{"compound": "OsCdPb2O6", "space_group": "P21/c", "method": "DFT-r2SCAN", "average Bader volume per Pb atom [Å3]": 19.4, "average Bader volume per Cd atom [Å3]": 13.8, "average Bader volume per Os atom [Å3]": 10.1, "average Bader volume per O atom [Å3]": 12.4}